- triclinic Ti₃Cu₃Li₅GeO₁₂ (P1̄): r2SCANh ΔE_f -2.35 eV/atom
- tetragonal ordered BeTe₀.₅Se₀.₅ (I4̄2d), compare: mixture: RPBE against the same mixture relaxed again RPBE reaction energy for formation from the competing phases 26 meV atom⁻¹